Calculated properties

Task: estimate the HSE06+D3(BJ) result for Mo3S2Se3Te (Cm).
Answer: calculated energy band gap 1.27 eV

Task: estimate the r2SCAN result for BaAu2In intermetallic (R-3m).
Answer: E_f -0.64 eV atom⁻¹

Task: estimate the SevenNet-l3i5 (machine-learned potential) result for the tantalum cobalt germanide TaCoGe (P63mc).
Answer: E_f -0.36 eV atom⁻¹

Q: What does LDA+SOC give for Fr2NaGaF6 (Fm-3m) (on the lattice of Fr2NaInF6) (remark: without LO-TO splitting)?
A: The highest Γ-point phonon frequency is 477 1/cm.

Q: What does rVV10 give for InGeTe3 (P-31m)?
A: The bulk modulus B0 is 27 GPa.

Q: What does r2SCAN give for HfTi2PtAu2Al3 (Amm2)?
A: The calculated energy band gap is 0.00 eV.

Task: estimate the r2SCAN result for Y6WO12 (R-3) (+2.4% uniaxial strain along [0001]).
Answer: strain energy 4.994 meV/atom and uniaxial stress (+ tensile, − compressive) 4.787 GPa

Q: What does BEEF-vdW give for TaRhPtZn intermetallic (I-4m2)?
A: The volume per atom is 15.4 A^3/atom.

Q: What does DD-RSH-CAM give for Ca2ZnO3 (P21/m)?
A: The calculated minimum direct band gap is 6.348 eV.

Q: What does PET-OMat-S (machine-learned potential) give for Sn2Ge7Si3 (P3m1) (sheared by +4.5% between the [1-100] and [11-20] axes)?
A: The strain energy is 5.593 meV/atom and the shear stress is 1.648 GPa.

Task: estimate the rigid-ion Morse (force field) result for B1 quicklime (sheared by +4.5% between the [110] and [001] axes).
Answer: strain energy 3.922 meV/atom and shear stress 2.055 GPa

Task: estimate the HSE06 result for barium hexafluorotitanate (Cmme) (keeping the BaZrF6 lattice).
Answer: calculated minimum direct band gap 6.072 eV